First-principles data

AlN [#186], ordered alloy formed by replacing 1 out of every 4 Al atoms with Y, wurtzite phase, neutral Al<sub>3</sub>YN<sub>4</sub> cell with P3m1 symmetry, Y ordered in complete (0001) layers
functional: r²SCAN
remark: a plane has slipped, so the cell is no longer wurtzite; good to about 1 Å³
volume change per Y atom (from the pure host): 10.8 Å³